When CoCrAs2 [Pmn2_1, orthorhombic] is calculated with MACE-MPA-0 (machine-learned potential) (remark: without LO-TO splitting), the maximum zone-center phonon frequency (no LO-TO splitting) is 273 cm-1.
We ran DFT-PBEsol on EuZnSbF [P4/nmm, tetragonal] and found that its electronic density of states near the Fermi level (within about 0.2 eV) is 2.073 states/eV per atom, its near-EF spin polarization is 98.74 %, its arithmetic mean of the Voigt and Reuss shear moduli is 20.41 GPa, its E_Hill is 54.34 GPa, its second-order elastic constant C11 is 100.1 GPa and its second-order elastic constant C12 is 35.89 GPa.
We ran r²SCAN+rVV10 on CaPt2Ga2 [I4/mmm, tetragonal] and found that its formation enthalpy is -0.88 eV per atom.
When AuCu3Sn4 [P-3m1] is calculated with DFT-PBEsol, the V/N is 19.3 Å³/atom.
When the VMoN2(11-20) surface [P-6m2, hexagonal] (5.6-Å-thick slab) is calculated with DFT-r2SCAN, the average nearest-neighbor distance is 1.996 Å, the distance between the top and bottom atomic planes of the slab is 4.022 Å and the minimum interatomic distance is 1.919 Å.
When the LaIrSn3(100) surface [I4mm, tetragonal] (7.1-Å-thick slab) is calculated with DFT-r2SCAN, the surface energy γ is 0.85 J m⁻².
When the Ir5CuAl4(110) surface [P4/mmm, tetragonal] (8.4-Å-thick slab) is calculated with HISS, the E_vac − EF is 5.09 eV.
We ran OFR2 on Zr3InB [Pm-3m, cubic] (remark: doubtful: it includes the strain energy of another functional's geometry) and found that its formation enthalpy is -0.47 eV per atom.
When an aluminum substitutional on boron (Al_B) in Sr2BN2F [Pnma, orthorhombic] (with 25% aluminum) is calculated with optB88-vdW, the theoretical largest eigenvalue gap in the neighborhood of the Fermi level is 1.635 eV and the theoretical highest occupied to lowest unoccupied eigenvalue gap is 1.635 eV.
We ran mBEEF on the LaNiAs2(100) surface [P4/nmm, tetragonal] (5.9-Å-thick slab) (remark: doubtful: it includes the strain energy of another functional's geometry) and found that its surface energy γ is 0.96 J m⁻².
We ran PBEsol+SOC on the KPrO2(11-20) surface [R-3m, rhombohedral] (3.6-Å-thick slab) and found that its surface energy γ is 0.70 J m⁻².
When a silver substitutional on ruthenium (Ag_Ru) in V2MoRu [P4/mmm, tetragonal] (1/8 substitution) is calculated with DFT-HSE06, the electronic density of states near the Fermi level (within about 0.4 eV) is 0.391 states/eV per atom.
When half-Heusler ZrNiBi is calculated with DFT-PBEsol, the electronic density of states near the Fermi level (within about 0.4 eV) is 0.663 states/eV per atom.
We ran DFT-HSE06 on the Bi2OSF2(110) surface [Pmc2_1, orthorhombic] (3.4-Å-thick slab) and found that its IP is 6.62 eV.
We ran PET-OMat-S (machine-learned potential) on the neutral nickel vacancy (V_Ni) (site 2 of 3) in PtNi5Al6 [Cmmm, orthorhombic] (pure-element reservoirs, 36-atom supercell) and found that its defect formation enthalpy ΔHf is 1.12 eV.
When MnFe5Co2Ni2 [P4mm] is calculated with DFT-PBEsol (remark: doubtful), the unit cell dimension a is 2.448 Å and the c-axis lattice parameter is 17.53 Å.
We ran MS-PBEl on BiSb3Se8 [P1, triclinic] (remark: doubtful: it includes the strain energy of another functional's geometry) and found that its ΔE_mix vs. C2/m SbSe2 and C2/m BiSe2 is 1.130 meV per atom.
We ran BEEF-vdW on Si substituting for As in ScAsTe [P4/nmm] (1 in 8) (remark: doubtful: it includes the strain energy of another functional's geometry) and found that its energy of substitution is 0.59 eV.
When a sheet of Sn2PtS5Se [Cm] (1 layer) is calculated with PET-MAD-S 1.6+D3(BJ) (machine-learned potential), the formation enthalpy is -0.49 eV per atom.
We ran DFT-r2SCAN on the PdAuIn2(110) surface [P4/mmm, tetragonal] (4.7-Å-thick slab) and found that its average nearest-neighbor distance is 2.800 Å, its distance between the top and bottom atomic planes of the slab is 2.677 Å and its minimum interatomic distance is 2.769 Å.
We ran DFT-PBEsol on Rh3CuNi4 [Cmmm] and found that its average nearest-neighbor distance around Cu (CN = 12) is 2.546 Å.
When Ca4RhPd3 [P4/mmm, tetragonal] is calculated with v2-sregTM, the electronic density of states near the Fermi level (within about 0.4 eV) is 0.398 states/eV per atom.
We ran DFT-r2SCAN on a neutral palladium interstitial (Pd_i) in LaYPd5Ga2 [P4/mmm, tetragonal] (supercell size: 36 atoms) and found that its electronic density of states near the Fermi level (within about 0.4 eV) is 0.442 states/eV per atom.
When Ge substituting for N (next to 1 C) in CuC2N3 [Cmcm] (1 in 24) is calculated with r²SCAN+D3(BJ), the theoretical largest eigenvalue gap in the neighborhood of the Fermi level is 0.635 eV and the theoretical highest occupied to lowest unoccupied eigenvalue gap is 0.635 eV.